At the r²SCAN level, Ba4SrBi3O12 (Im-3m) shows a root-mean-square band velocity at EF of 3.95 10⁵ m/s, an a-axis plasma energy ħω_p of 1.83 eV, a b-axis plasma energy ħω_p of 1.83 eV and a c-axis plasma energy ħω_p of 1.83 eV. At the r²SCAN level, Zr3InH2 (Ama2) shows a root-mean-square band velocity at EF of 3.05 10⁵ m/s, an a-axis plasma energy ħω_p of 3.05 eV, a b-axis plasma energy ħω_p of 3.28 eV and a c-axis plasma energy ħω_p of 3.32 eV.